{"compound": "PdCoOS", "space_group": "R3m", "method": "PBEsol", "average Fermi velocity [10⁵ m/s]": 2.855}
{"compound": "Ag", "space_group": "Fm-3m", "method": "WC", "average Fermi velocity [10⁵ m/s]": 13.83}
{"compound": "ScGdTe2", "space_group": "No. 166", "system": "+0.8% uniaxial strain along [1-100]", "method": "PBE", "average Fermi velocity [10⁵ m/s]": 3.035, "largest local magnetic moment (spin contribution) [μB]": 6.840}
{"compound": "VInNAs", "space_group": "No. 156", "method": "r2SCAN", "remark": "doubtful", "average Fermi velocity [10⁵ m/s]": 5.142}
{"compound": "BiPb", "space_group": "R-3m", "method": "LDA", "average Fermi velocity [10⁵ m/s]": 13.59}
{"compound": "ordered Si0.5Sn0.5", "space_group": "No. 225", "method": "TPSS", "average Fermi velocity [10⁵ m/s]": 12.95}
{"compound": "hcp Ir", "system": "at 10 GPa", "method": "LDA", "remark": "doubtful", "average Fermi velocity [10⁵ m/s]": 5.656}
{"compound": "Hg2AsCl", "space_group": "No. 156", "system": "on the lattice of Cd2AsCl", "method": "PBE", "remark": "doubtful", "average Fermi velocity [10⁵ m/s]": 3.457}
{"compound": "TaVN2", "space_group": "P4/mmm", "system": "on the lattice of TaNbN2", "method": "WC", "average Fermi velocity [10⁵ m/s]": 4.578}
{"compound": "VTaC2", "space_group": "No. 187", "system": "+1% uniaxial strain along [0001]", "method": "MS2", "remark": "doubtful", "average Fermi velocity [10⁵ m/s]": 3.485}
{"compound": "fcc Fe", "space_group": "No. 225", "method": "PBE", "remark": "not the ground state", "average Fermi velocity [10⁵ m/s]": 3.685, "spin polarization P close to the Fermi level [%]": 16.46, "largest local magnetic moment (spin contribution) [μB]": 1.078, "measured": "ordered moment 0.7 μB (fcc, for Fe, metastable fcc phase)"}
{"compound": "MnTe", "space_group": "No. 194", "system": "+0.75% shear strain between [0001] and [1-100]", "method": "LDA (VWN)", "average Fermi velocity [10⁵ m/s]": 3.010, "largest local magnetic moment (spin contribution) [μB]": 3.670, "measured": "unstrained MnTe (NiAs type, P63/mmc): ordered moment 5 μB (for Mn)"}
{"compound": "MoTaCN", "space_group": "No. 156", "method": "r2SCAN", "remark": "doubtful", "average Fermi velocity [10⁵ m/s]": 3.589}
{"compound": "CoPtOSe", "space_group": "No. 160", "system": "+1.5% uniaxial strain along [1-100]", "method": "PW91", "average Fermi velocity [10⁵ m/s]": 2.860, "elastic strain energy [meV per atom]": 1.090, "uniaxial stress σ (positive in tension) [GPa]": 1.578}
{"compound": "AlW", "space_group": "No. 65", "method": "rev-vdW-DF2", "remark": "doubtful", "average Fermi velocity [10⁵ m/s]": 6.916}
{"compound": "KLaH2", "space_group": "P-3m1", "method": "PW91", "average Fermi velocity [10⁵ m/s]": 2.809}
{"compound": "InCd3", "space_group": "No. 71", "system": "+1.6% uniaxial strain along [100]", "method": "PBE+D3(BJ)", "remark": "doubtful", "average Fermi velocity [10⁵ m/s]": 11.62, "elastic strain energy [meV per atom]": 1.403}
{"compound": "Sn2CGe", "space_group": "No. 187", "method": "LDA", "remark": "doubtful", "average Fermi velocity [10⁵ m/s]": 4.616}
{"compound": "O3-NiLiO2", "system": "-0.75% biaxial strain in the (0001) plane", "method": "PBE", "average Fermi velocity [10⁵ m/s]": 1.585, "spin polarization P close to the Fermi level [%]": 99.97, "largest local magnetic moment (spin contribution) [μB]": 0.766, "elastic strain energy [meV per atom]": 1.084, "mean in-plane stress σ∥ (positive = tensile) [GPa]": -2.342}
{"compound": "TlP", "space_group": "No. 221", "method": "LDA", "remark": "doubtful", "average Fermi velocity [10⁵ m/s]": 9.345}
{"compound": "CoTi", "space_group": "No. 221", "system": "at 4 GPa", "method": "r2SCAN", "average Fermi velocity [10⁵ m/s]": 4.156}
{"compound": "MgGePBi", "space_group": "No. 160", "system": "-0.8% uniaxial strain along [1-100]", "method": "PBE+D3(BJ)", "average Fermi velocity [10⁵ m/s]": 7.687}
{"compound": "WTaN2", "space_group": "No. 123", "system": "on the lattice of TaNbN2", "method": "revTPSS", "remark": "doubtful", "average Fermi velocity [10⁵ m/s]": 6.361}
{"compound": "LaY", "space_group": "R-3m", "method": "PBE", "average Fermi velocity [10⁵ m/s]": 3.348}
{"compound": "dyscrasite (Ag3Sb)", "space_group": "No. 25", "system": "-2% biaxial strain in the (100) plane", "method": "PW91", "remark": "doubtful", "average Fermi velocity [10⁵ m/s]": 9.218}
{"compound": "NiBNP", "space_group": "No. 187", "system": "+2.4% biaxial strain in the (0001) plane, other dimensions held", "method": "rev-vdW-DF2", "remark": "doubtful", "average Fermi velocity [10⁵ m/s]": 2.747}
{"compound": "CdIn2", "space_group": "No. 139", "method": "SCAN", "remark": "doubtful", "average Fermi velocity [10⁵ m/s]": 13.38}
{"compound": "ordered Rb0.5Li0.5Au", "space_group": "No. 123", "system": "at 2 GPa", "method": "PBE+D3(BJ)", "remark": "doubtful", "average Fermi velocity [10⁵ m/s]": 6.051}
{"compound": "EuZn3", "space_group": "Fm-3m", "system": "on the lattice of EuAu3", "method": "PBEsol", "average Fermi velocity [10⁵ m/s]": 2.756, "largest local magnetic moment (spin contribution) [μB]": 6.486}
{"compound": "SnCoCuPd", "space_group": "No. 156", "method": "PBEsol", "average Fermi velocity [10⁵ m/s]": 1.636, "polarization-averaged intraband plasma energy [eV]": 1.757, "intraband plasma frequency ωp (E ∥ ab) [eV]": 1.672, "Drude ħω_p (c-axis component) [eV]": 1.916, "direction-averaged ρλ [10⁻¹⁶ Ω m²]": 37.54, "resistivity–mean free path product in the basal plane [10⁻¹⁶ Ω m²]": 40.69}
{"compound": "NiFeMn", "space_group": "No. 44", "system": "-1.2% biaxial strain in the (001) plane", "method": "vdW-DF-cx", "remark": "doubtful", "average Fermi velocity [10⁵ m/s]": 2.205}
{"compound": "Cu2Na", "space_group": "No. 191", "method": "rSCAN", "remark": "doubtful", "average Fermi velocity [10⁵ m/s]": 10.28}